[r2SCAN+rVV10] KAg2Sb2 (space group C2/m): number of electrons in occupied 3p states per K atom = 6.0, occupied K 3p band center relative to the Fermi level = -14.44 eV, number of electrons in occupied 4d states per Ag atom = 9.8, occupied Ag 4d band center relative to the Fermi level = -4.78 eV, number of electrons in occupied 5s states per Sb atom = 1.7, occupied Sb 5s band center relative to the Fermi level = -9.34 eV
[DFT-r2SCAN] Ti5Pt4Ga (space group P4/mmm): number of electrons in occupied 4p states per Ga atom = 2.5, occupied Ga 4p band center relative to the Fermi level = -3.31 eV
[DFT-r2SCAN] LaSc2MgCu4 (space group R-3m): number of electrons in occupied 3d states per Cu atom = 9.7, occupied Cu 3d band center relative to the Fermi level = -3.25 eV
[DFT-r2SCAN] Sc5PtCu2 (space group I4/mcm): number of electrons in occupied 3d states per Sc atom = 1.9, occupied Sc 3d band center relative to the Fermi level = -1.68 eV, number of electrons in occupied 5d states per Pt atom = 9.0, occupied Pt 5d band center relative to the Fermi level = -3.98 eV, number of electrons in occupied 3d states per Cu atom = 9.7, occupied Cu 3d band center relative to the Fermi level = -3.57 eV
[DFT-r2SCAN] LaEuPt2 (space group Amm2): number of electrons in occupied 4f states per Eu atom = 6.8, occupied Eu 4f band center relative to the Fermi level = -0.35 eV, number of electrons in occupied 5d states per Pt atom = 9.0, occupied Pt 5d band center relative to the Fermi level = -3.23 eV
[DFT-r2SCAN] Zr2MnAu (space group P4/mmm): number of electrons in occupied 4d states per Zr atom = 3.2, occupied Zr 4d band center relative to the Fermi level = -1.94 eV, number of electrons in occupied 3d states per Mn atom = 5.6, occupied Mn 3d band center relative to the Fermi level = -2.76 eV, number of electrons in occupied 5d states per Au atom = 9.6, occupied Au 5d band center relative to the Fermi level = -5.26 eV
[DFT-r2SCAN] Sc6BiP2S3 (space group C2/m): number of electrons in occupied 3d states per Sc atom = 1.9, occupied Sc 3d band center relative to the Fermi level = -3.23 eV, number of electrons in occupied 6s states per Bi atom = 1.6, occupied Bi 6s band center relative to the Fermi level = -11.56 eV, number of electrons in occupied 6p states per Bi atom = 3.9, occupied Bi 6p band center relative to the Fermi level = -2.80 eV
[DFT-r2SCAN] La3Cu2Au4 (space group C2/m): number of electrons in occupied 5d states per Au atom = 9.6, occupied Au 5d band center relative to the Fermi level = -4.95 eV
[DFT-r2SCAN] ScCo5Al4 (space group P4/mmm): number of electrons in occupied 3d states per Sc atom = 2.0, occupied Sc 3d band center relative to the Fermi level = -1.93 eV, number of electrons in occupied 3d states per Co atom = 8.0, occupied Co 3d band center relative to the Fermi level = -1.74 eV, number of electrons in occupied 3p states per Al atom = 2.4, occupied Al 3p band center relative to the Fermi level = -4.04 eV
[DFT-r2SCAN] NaVSe2 (space group R-3m): number of electrons in occupied 3d states per V atom = 3.6, occupied V 3d band center relative to the Fermi level = -1.81 eV, number of electrons in occupied 4p states per Se atom = 4.9, occupied Se 4p band center relative to the Fermi level = -2.94 eV
[r2SCAN+U] Na3TiV2O6 (space group C2/m): number of electrons in occupied 3d states per Ti atom = 1.9, barycentre of the filled part of the Ti 3d band referenced to the valence band edge E_v = -5.44 eV, number of electrons in occupied 3d states per V atom = 3.3, barycentre of the filled part of the V 3d band referenced to the valence band edge E_v = -1.98 eV, number of electrons in occupied 2p states per O atom = 5.1, barycentre of the filled part of the O 2p band referenced to the valence band edge E_v = -4.67 eV
[r2SCAN+rVV10] C16H21NO2 (space group P21): number of electrons in occupied 2p states per N atom = 3.6, barycentre of the filled part of the N 2p band referenced to the valence band edge E_v = -3.96 eV
[DFT-r2SCAN] TiGeSi (space group C2/c): number of electrons in occupied 3d states per Ti atom = 3.1, occupied Ti 3d band center relative to the Fermi level = -1.81 eV, number of electrons in occupied 4s states per Ge atom = 1.4, occupied Ge 4s band center relative to the Fermi level = -8.64 eV, number of electrons in occupied 4p states per Ge atom = 2.8, occupied Ge 4p band center relative to the Fermi level = -3.96 eV
[DFT-r2SCAN] Mo3FePtN (space group P213): number of electrons in occupied 4d states per Mo atom = 5.0, occupied Mo 4d band center relative to the Fermi level = -3.04 eV, number of electrons in occupied 3d states per Fe atom = 6.5, occupied Fe 3d band center relative to the Fermi level = -3.17 eV, number of electrons in occupied 5d states per Pt atom = 8.8, occupied Pt 5d band center relative to the Fermi level = -4.30 eV
[r2SCAN+rVV10] Rb3InTh2Te6 (space group C2/m): number of electrons in occupied 5f states per Th atom = 0.6, barycentre of the filled part of the Th 5f band referenced to the valence band edge E_v = -1.87 eV, number of electrons in occupied 5s states per Te atom = 1.7, barycentre of the filled part of the Te 5s band referenced to the valence band edge E_v = -10.75 eV, number of electrons in occupied 5p states per Te atom = 4.7, barycentre of the filled part of the Te 5p band referenced to the valence band edge E_v = -2.37 eV
[DFT-r2SCAN] CaRh4B (space group P6/mmm): number of electrons in occupied 4d states per Rh atom = 8.3, occupied Rh 4d band center relative to the Fermi level = -2.57 eV, number of electrons in occupied 2p states per B atom = 2.3, occupied B 2p band center relative to the Fermi level = -4.55 eV
[DFT-r2SCAN] SrNi4Sb12 (space group Im-3): number of electrons in occupied 3d states per Ni atom = 8.9, occupied Ni 3d band center relative to the Fermi level = -2.46 eV, number of electrons in occupied 5s states per Sb atom = 1.8, occupied Sb 5s band center relative to the Fermi level = -9.60 eV, number of electrons in occupied 5p states per Sb atom = 3.4, occupied Sb 5p band center relative to the Fermi level = -3.56 eV
[r2SCAN+rVV10] BaBi2Sb (space group C2/m): number of electrons in occupied 5s states per Sb atom = 1.8, occupied Sb 5s band center relative to the Fermi level = -8.91 eV, number of electrons in occupied 5p states per Sb atom = 3.8, occupied Sb 5p band center relative to the Fermi level = -2.31 eV
[DFT-r2SCAN] BaMg3Pd2 (space group Cmcm): number of electrons in occupied 5p states per Ba atom = 6.0, occupied Ba 5p band center relative to the Fermi level = -14.27 eV, number of electrons in occupied 4d states per Pd atom = 9.7, occupied Pd 4d band center relative to the Fermi level = -3.07 eV
[r2SCAN+U+rVV10] Fr2VBr6 (space group I4/mmm): number of electrons in occupied 3d states per V atom = 3.4, barycentre of the filled part of the V 3d band referenced to the valence band edge E_v = -2.28 eV, number of electrons in occupied 4p states per Br atom = 5.5, barycentre of the filled part of the Br 4p band referenced to the valence band edge E_v = -1.45 eV
[DFT-r2SCAN] SrCaGe2N4 (space group I-4): number of electrons in occupied 4s states per Ge atom = 1.0, barycentre of the filled part of the Ge 4s band referenced to the valence band edge E_v = -10.35 eV, number of electrons in occupied 4p states per Ge atom = 1.3, barycentre of the filled part of the Ge 4p band referenced to the valence band edge E_v = -3.81 eV, number of electrons in occupied 2p states per N atom = 4.5, barycentre of the filled part of the N 2p band referenced to the valence band edge E_v = -2.14 eV
[r2SCAN+U] Ba3FeSbO7 (space group I4mm): number of electrons in occupied 5p states per Sb atom = 1.1, barycentre of the filled part of the Sb 5p band referenced to the valence band edge E_v = -5.87 eV, number of electrons in occupied 2p states per O atom = 5.2, barycentre of the filled part of the O 2p band referenced to the valence band edge E_v = -2.62 eV
[DFT-r2SCAN] Co2AuS4 (space group Fd-3m): number of electrons in occupied 3d states per Co atom = 7.7, occupied Co 3d band center relative to the Fermi level = -1.88 eV, number of electrons in occupied 5d states per Au atom = 9.4, occupied Au 5d band center relative to the Fermi level = -4.33 eV, number of electrons in occupied 3p states per S atom = 4.5, occupied S 3p band center relative to the Fermi level = -4.19 eV
[DFT-r2SCAN] Na2GaAlO4 (space group I-4): number of electrons in occupied 2p states per O atom = 5.2, barycentre of the filled part of the O 2p band referenced to the valence band edge E_v = -1.42 eV